First-principles data

Calculations on the band of the C-O stretch of CO bonded to Ru (the higher in wavenumber of 2 such; one mode per cell) at the reacting site after the step Ru(dmbd)(CO)3 → Ru(dmbd)(CO)2* + CO (dmbd = 2,3-dimethylbutadiene) on β-Si₃N₄(0001) with 6.0 NH₂/nm² and 6.0 NH/nm² (simulation cell of 1.5 nm²) with PBEsol (remark: not checked against measurements; the product may have lower forms) yield a surface-normal component of the infrared intensity per cell of 0.8 km/mol.